| crystal | space group | system | functional | remark | result |
|---|---|---|---|---|---|
| trigonal WTiSi3C5 | P3m1 | -0.8% axial strain in the [11-20] direction | SevenNet-l3i5 (machine-learned potential) | without LO-TO splitting | highest phonon wavenumber at q = 0 (without LO–TO splitting) 818 cm⁻¹ |
| monoclinic Rb2KInI3Br | Pm | - | PBEsol | doubtful | electron band mass 0.48 m_0 |
| orthorhombic Lu2S3 | Fddd | - | PBEsol | - | lowest optical phonon frequency at Γ (imaginary shown as negative) 41.98 cm⁻¹; average high-frequency dielectric constant 6.752; directionally averaged long-wavelength refractive index 2.599 |
| cubic Ni4Mg3In5 | P-43m | - | r2SCAN | - | cell volume per atom 19 Å³/atom |